DFT results

Ba₂PtPdSi₄ (#38) / r2SCAN / density 6.417 g/cm³ / mean distance to the nearest neighbour 2.698 Å / lattice constant a 6.902 Å / lattice constant b 4.088 Å / lattice constant c 12.63 Å / mean distance from the Si site to its 8 nearest neighbours 2.806 Å